Calculated properties

tetragonal Al2 Bi1 P1 [I-42d, no. 122] was studied in DFT (PBEsol), where its volume equals 25.4 Å³ per atom.
tetragonal Al1 In1 N4 Sc2 [P4mm, no. 99] was studied in mBJ, where its calculated smallest direct gap equals 1.369 eV.
Zr2ReRh [P4/mmm] (on the lattice of Zr2FeRh) was studied in DFT (PBEsol), where its density of states within about 0.2 eV of the Fermi level equals 0.275 states/eV per atom.
Within DD-RSH-CAM, tetragonal Al1 B1 N2 [P-4m2, no. 115] is found to have a calculated smallest direct gap of 5.244 eV.
baddeleyite-type titanium dioxide [P2$_1$/c, no. 14] was studied in r²SCANh, where its calculated smallest direct gap equals 3.688 eV. In the lab, TiO2 (anatase, I41/amd) shows a smallest direct gap of 3.5 eV.
orthorhombic Ba1 Hf2 O6 Sr1 [Imm2, no. 44] was studied in DFT (LDA), where its calculated smallest direct gap equals 3.912 eV.
Within PBE0, trigonal As2 B2 Ga1 N1 [P3m1, no. 156] (at a pressure of 1.5 GPa) is found to have a calculated smallest direct gap of 1.604 eV.
triclinic Br4 Cl1 I1 Lu2 [P1, no. 1] (at the lattice parameters of In$_2$IClBr$_4$) was studied in r²SCANh+SOC, where its calculated smallest direct gap equals 4.340 eV.
tetragonal Pt2 Rh1 Sn1 [P4/mmm, no. 123] (uniaxial strain ∥ [110]: -2.4%) was studied in DFT (PBEsol) (remark: without LO-TO splitting), where its top optical phonon equals 214 cm⁻¹.
Within DFT (r2SCAN), orthorhombic Si6 Ti2 W1 [C222, no. 21] is found to have an elastic Debye temperature of 681.2 K.
rhombohedral Al1 Nb2 V3 [R-3m, no. 166] was studied in PET-OMat-S (machine-learned potential), where its volume equals 15.4 Å³ per atom.
Within PET-MAD-S 1.6+D3(BJ) (machine-learned potential), rhombohedral rubidium hexachlorozirconate [R-3, no. 148] (biaxial ε$_∥$ = +1.2%, (11-20) plane) is found to have a lowest optical phonon at the zone centre (negative if imaginary) of 25.85 cm⁻¹.
Within HSE06+D3(BJ), trigonal S1 Se7 Ti3 W1 [P3m1, no. 156] (at the lattice parameters of WMo$_3$SSe$_7$) (remark: doubtful) is found to have a calculated band gap of 0.27 eV.
Within DFT (r2SCAN), orthorhombic Be1 Cd4 S2 Se3 [Imm2, no. 44] is found to have a density of 5.081 g/cm³, a mean distance to the nearest neighbour of 2.489 Å, a lattice constant a of 4.049 Å, a lattice constant b of 4.087 Å, a lattice constant c of 30.00 Å and a mean distance from the Be site to its 4 nearest neighbours of 2.294 Å.
orthorhombic Mo1 Si1 Ta1 [Fmmm, no. 69] was studied in r²SCAN+SOC, where its density of states within about 0.2 eV of the Fermi level equals 0.752 states/eV per atom.
trigonal C4 Si3 Ti1 [P3m1, no. 156] was studied in hybrid DFT (HSE06), where its calculated smallest direct gap equals 2.168 eV.
Cs2H2FCl3 [Fmm2] (-2.4% uniaxial strain along [100]) was studied in AM05, where its volume equals 28.7 Å³ per atom.
Au3Sb [I4/mmm] was studied in vdW-DF-cx, where its volume equals 19.0 Å³ per atom.
rhombohedral Bi5 Ga2 In3 [R3m, no. 160] was studied in DFT (r2SCAN), where its density equals 7.059 g/cm³, its mean distance to the nearest neighbour equals 2.831 Å, its lattice constant a equals 4.667 Å, its lattice constant c equals 57.21 Å and its mean distance from the Bi site to its 4 nearest neighbours equals 2.860 Å.
Within DFT (r2SCAN), monoclinic Al2 N4 Sn1 Zn1 [Pm, no. 6] (remark: without LO-TO splitting) is found to have a top optical phonon of 746 cm⁻¹.
Within r²SCAN+SOC, rhombohedral Sc2 Zn2 Zr3 [R3m, no. 160] is found to have a calculated band gap of 0.00 eV.
Within PET-OMAD-S (machine-learned potential), rhombohedral Al1 Bi1 S1 Zn1 [R3m, no. 160] is found to have an elastic constant C44 of 21.53 GPa, a Poisson's ratio (Hill average) of 0.306, a longitudinal speed of sound in a polycrystal of 3.771 km/s, a transverse speed of sound in a polycrystal of 1.992 km/s and an elastic Debye temperature of 225.4 K.
orthorhombic Co1 Pt1 Ru1 W1 [Pmmm, no. 47] (at the lattice parameters of WRuCoNi) was studied in DFT (PBEsol), where its net moment equals 0.00 μB per atom.
Within DFT (r2SCAN), orthorhombic Al1 Co2 Ni1 Pt1 Si1 [I2$_1$2$_1$2$_1$, no. 24] is found to have a bulk modulus of 178 GPa.
Within r²SCAN+rVV10+SOC, pyrochlore Lu2Ti2O7 [Fd-3m] (+1% uniaxial strain along [001]) is found to have an energy relative to the unstrained cell of 1.119 meV/atom and a uniaxial stress, positive in tension of 3.188 GPa.
Within DFT (PBEsol), trigonal Cu2 La1 O4 Sc1 [P-3m1, no. 164] is found to have a calculated smallest direct gap of 2.200 eV.
orthorhombic Al1 Co1 Cu1 Zn1 [Cmm2, no. 35] was studied in AM05, where its calculated band gap equals 0.00 eV.
Within rVV10, triclinic As2 Hg3 I2 [P-1, no. 2] (at the lattice parameters of Hg$_3$Sb$_2$I$_2$) (remark: doubtful: it relaxed to a cell whose proportions differ from the given one's by over 8%; without LO-TO splitting) is found to have a top optical phonon of 197 cm⁻¹.
SrAgIn [Imm2] was studied in hybrid DFT (HSE06), where its elastic Debye temperature equals 197.0 K.
monoclinic Pb3 Se4 [C2/m, no. 12] was studied in PET-OMAD-S (machine-learned potential), where its bulk modulus equals 29 GPa.
monoclinic Ag4 Ca3 Sr3 Zn2 [C2/m, no. 12] was studied in DFT (r2SCAN), where its energy of formation equals -0.21 eV per atom.
rhombohedral Ag2 Al1 Sr1 [R3m, no. 160] was studied in DFT (PBEsol), where its lowest optical phonon at the zone centre (negative if imaginary) equals 64.74 cm⁻¹, its resistivity from phonons at 300 K (in the basal plane) equals 12.22 μΩ cm, its resistivity from phonons at 300 K (along c) equals 90.55 μΩ cm, its electron-phonon coupling constant λ equals 0.522 and its electrons' mean free path at 300 K equals 7.291 nm.